Simulation summary

r2SCAN gives VWPt4 [P4/mmm] a ΔE$_f$ of -0.45 eV per atom. r2SCAN+rVV10 predicts that C8H20CdI4N2 [P2/c] has a ΔE$_f$ of -0.24 eV per atom. r2SCAN gives Zr$_3$Fe$_8$Co [#160] a ΔE$_f$ of -0.11 eV per atom. r2SCAN gives Ca$_2$Pt$_4$Ga$_3$ [#64] a ΔE$_f$ of -0.97 eV per atom. r2SCAN gives Nb$_2$VCo$_3$ [#194] a ΔE$_f$ of -0.12 eV per atom. r2SCAN gives Ti$_6$AuAs$_2$ [#189] a ΔE$_f$ of -0.69 eV per atom. r2SCAN+rVV10 gives Zr(NH3)F4 [P-1] a ΔE$_f$ of -2.48 eV per atom. r2SCAN gives LaMoN$_3$ [#15] a ΔE$_f$ of -1.10 eV per atom. r2SCAN predicts that Ca$_2$FeNi$_3$Ge$_4$ [#115] has a ΔE$_f$ of -0.46 eV per atom. r2SCAN predicts that Hf6NiSb2 [P-62m] has a ΔE$_f$ of -0.55 eV per atom. r2SCAN predicts that Ba$_3$InGa$_2$O$_8$ [#12] has a ΔE$_f$ of -2.35 eV per atom. r2SCAN predicts that La$_6$Mg$_{23}$Bi [#225] has a ΔE$_f$ of -0.21 eV per atom. r2SCAN gives Pd$_{12}$InSb$_3$ [#123] a ΔE$_f$ of -0.41 eV per atom. r2SCAN predicts that Pd$_2$CuSn$_4$ [#166] has a ΔE$_f$ of -0.26 eV per atom. r2SCAN+rVV10 predicts that Tl$_2$RaBr$_8$ [#12] has a ΔE$_f$ of -1.05 eV per atom. r2SCAN predicts that LaPd$_2$SbAs [#129] has a ΔE$_f$ of -1.01 eV per atom.